{"compound": "α-Al2O3", "space_group": "R-3c", "system": "vacancy of Al, charge +1, spin 1, about C1 symmetry, nucleus: Al with 6 O at 1.81 to 2.00 Å, 1.93 Å from the atom with the most spin", "method": "PBEsol on HSE06 geometries", "remark": "the state is in doubt", "e²qQ/h of ²⁷Al [MHz]": 4.32, "N↑ − N↓ in the atom's Voronoi cell [electrons]": -0.004}
{"compound": "wurtzite AlN", "space_group": "P6_3mc", "system": "Al interstitial, charge 0, spin 1/2, about Cs symmetry, nucleus: Al with 3 N at 1.89 to 1.94 Å and 1 Al at 2.30 Å, with the most spin", "method": "PBEsol on HSE06 geometries", "e²qQ/h of ²⁷Al [MHz]": -7.04, "N↑ − N↓ in the atom's Voronoi cell [electrons]": 0.158}
{"compound": "monoclinic HfO2", "space_group": "P21/c", "system": "Al on Hf's site next to F on O's site, charge +1, spin 1/2, on the O site with 3 Hf at a mean 2.08 Å, about C1 symmetry, nucleus: Al with 5 O at 1.84 to 2.00 Å, part of the defect, 2.91 Å from the atom with the most spin", "method": "r2SCAN on HSE06 geometries", "remark": "a lower, rearranged state exists", "e²qQ/h of ²⁷Al [MHz]": 9.61, "N↑ − N↓ in the atom's Voronoi cell [electrons]": -0.004}
{"compound": "wurtzite GaN", "space_group": "P63mc", "system": "Al on Ga's site next to a vacancy of Ga, charge -1, spin 1, about C1 symmetry, nucleus: Al with 4 N at 1.80 to 1.92 Å, part of the defect, 3.87 Å from the atom with the most spin", "method": "HSE06 hybrid DFT", "e²qQ/h of ²⁷Al [MHz]": -8.49, "η_EFG": 0.19, "N↑ − N↓ in the atom's Voronoi cell [electrons]": -0.002, "site-projected net spin of p character (PAW sphere) [electrons]": -0.001}